Simulation summary

HSE06 hybrid DFT run on Cu₂Pd₃ (R3̄m, #166) finished: DOS within ~0.2 eV of EF = 0.734 states/eV per atom
WC run on L12 TiAl3 (Pm-3m), -0.75% biaxial strain in the (001) plane finished: DOS within ~0.2 eV of EF = 0.585 states/eV per atom, average Fermi velocity = 5.227 10⁵ m/s, E_strain = 1.242 meV atom⁻¹, average in-plane stress (tensile positive) = -1.748 GPa
DFT-LDA run on GaNbHf₂ (Cmcm, #63), in the unit cell of Hf₂NbAl finished: DOS within ~0.2 eV of EF = 0.862 states/eV per atom
DFT (PBEsol) run on W₄Nb₂TaNi (C2/m, #12), in the unit cell of TiTaNb₂W₄ finished: DOS within ~0.2 eV of EF = 0.828 states/eV per atom
SOGGA run on Ca5Au4Mg (P4/mmm), -2.4% uniaxial strain along [001] (remark: doubtful) finished: DOS within ~0.2 eV of EF = 0.645 states/eV per atom, E_strain = 1.781 meV atom⁻¹
optPBE-vdW run on NiSi (Pmmn, #59), shear strain of +1.12% between the [001] and [010] directions finished: DOS within ~0.2 eV of EF = 0.306 states/eV per atom, average Fermi velocity = 5.737 10⁵ m/s, E_strain = 0.495 meV atom⁻¹, shear stress = 1.196 GPa
r2SCAN meta-GGA run on ordered Ta₀.₈Nb₀.₂Mo (P4/mmm, #123), shear strain of +0.75% between the [100] and [001] directions finished: DOS within ~0.2 eV of EF = 0.651 states/eV per atom, E_strain = 0.087 meV atom⁻¹, shear stress = 0.331 GPa
r2SCAN meta-GGA run on SnCo₇ (Fm3̄m, #225) finished: DOS within ~0.2 eV of EF = 0.609 states/eV per atom, degree of spin polarisation around EF = -43.17 %, largest single-site spin moment (m_max) = 1.932 μB
r2SCAN meta-GGA run on Pt₅NiRh₄ (P3m1, #156) finished: DOS within ~0.2 eV of EF = 1.149 states/eV per atom, degree of spin polarisation around EF = -13.41 %, largest single-site spin moment (m_max) = 1.353 μB
DFT (PBEsol) run on Al₅Cu₄Ta (P4/mmm, #123) finished: DOS within ~0.2 eV of EF = 0.420 states/eV per atom
LDA (VWN) run on Ta4W5 (P-3m1) finished: DOS within ~0.2 eV of EF = 0.603 states/eV per atom
r2SCAN+rVV10 run on L12 PdCu3 (Pm-3m), +1.5% uniaxial strain along [110], other dimensions held (remark: doubtful: the k-mesh, or the interpolation on it, may be too coarse) finished: DOS within ~0.2 eV of EF = 0.362 states/eV per atom, average Fermi velocity = 7.243 10⁵ m/s
r2SCAN meta-GGA run on La2Pd2Cu (C2/m), on the lattice of La2Au2Cu finished: DOS within ~0.2 eV of EF = 0.676 states/eV per atom
r2SCAN meta-GGA run on Nb₃TiCN₃ (P3m1, #156), ε = -3.6% along [112̄0], all other strain components zero finished: DOS within ~0.2 eV of EF = 0.389 states/eV per atom, E_strain = 21.09 meV atom⁻¹, uniaxial stress σ (positive in tension) = -17.73 GPa
r2SCAN meta-GGA run on Co₃CrTe₄ (P4̄3m, #215) finished: DOS within ~0.2 eV of EF = 0.717 states/eV per atom, degree of spin polarisation around EF = 2.34 %, largest single-site spin moment (m_max) = 3.163 μB
OFR2 run on Ag₃CuLaSi₂ (Amm2, #38), biaxial ε∥ = +3%, (001) plane finished: DOS within ~0.2 eV of EF = 0.360 states/eV per atom
r2SCAN meta-GGA run on SnGa (P6̄m2, #187) finished: DOS within ~0.2 eV of EF = 0.468 states/eV per atom
HSE06 hybrid DFT run on TiRu₄Nb₃ (I4/mmm, #139) finished: DOS within ~0.2 eV of EF = 0.723 states/eV per atom
DFT (PBEsol) run on MoRh2Ga (I4/mmm) finished: DOS within ~0.2 eV of EF = 0.917 states/eV per atom, average Fermi velocity = 2.882 10⁵ m/s
TASK run on Cd₂PtY₃ (P3̄m1, #164) finished: DOS within ~0.2 eV of EF = 0.492 states/eV per atom
r2SCAN meta-GGA run on Al₂NiPt (Fm3̄m, #225) finished: DOS within ~0.2 eV of EF = 0.372 states/eV per atom, average Fermi velocity = 8.250 10⁵ m/s, modulus of rigidity (Hill average) = 52.68 GPa, E_Hill = 144.9 GPa, elastic tensor component C11 = 216.4 GPa, elastic tensor component C12 = 182.6 GPa
rev-vdW-DF2 run on Sn₃S₄SeTe (P3m1, #156) finished: DOS within ~0.2 eV of EF = 0.238 states/eV per atom
HSE06 hybrid DFT run on NbU₂ (P6/mmm, #191) finished: DOS within ~0.2 eV of EF = 0.951 states/eV per atom, average Fermi velocity = 3.474 10⁵ m/s
MVS run on Al₂Cr₃B₂ (Cmmm, #65) (remark: not the ground state) finished: DOS within ~0.2 eV of EF = 0.427 states/eV per atom, degree of spin polarisation around EF = -39.08 %, largest single-site spin moment (m_max) = 2.765 μB
MS0 run on Tl₂TaTi₃C₂ (P3m1, #156) finished: DOS within ~0.2 eV of EF = 0.362 states/eV per atom
r2SCAN meta-GGA run on Ru₂CoSb (Fm3̄m, #225) finished: DOS within ~0.2 eV of EF = 0.898 states/eV per atom, average Fermi velocity = 2.594 10⁵ m/s, degree of spin polarisation around EF = -12.24 %, modulus of rigidity (Hill average) = 96.78 GPa, E_Hill = 254.2 GPa, elastic tensor component C11 = 329.1 GPa
r2SCAN+SOC run on TiW₃C₂Ge₂ (P3m1, #156), in the unit cell of Nb₃TiC₂Ge₂ finished: DOS within ~0.2 eV of EF = 0.394 states/eV per atom
r2SCAN meta-GGA run on Pb₂RuCaO₆ (R3̄, #148) finished: DOS within ~0.2 eV of EF = 0.204 states/eV per atom, degree of spin polarisation around EF = 97.62 %, largest single-site spin moment (m_max) = 1.340 μB
HSEsol run on ZnMgSc₆O₂ (Fm3̄m, #225), biaxial ε∥ = -0.8%, (110) plane finished: DOS within ~0.2 eV of EF = 0.388 states/eV per atom, E_strain = 1.632 meV atom⁻¹, average in-plane stress (tensile positive) = -2.005 GPa
v2-sregTM run on PdMnN₂ (I4̄2d, #122), -2.4% uniaxial deformation along [100] finished: DOS within ~0.2 eV of EF = 0.755 states/eV per atom
r2SCAN-L run on PtPd2Al (Fmmm), -2% uniaxial strain along [100] finished: DOS within ~0.2 eV of EF = 0.575 states/eV per atom
DFT (PBEsol) run on VHf₂C₂N (Imm2, #44), in the unit cell of Hf₂NbC₂N finished: DOS within ~0.2 eV of EF = 0.426 states/eV per atom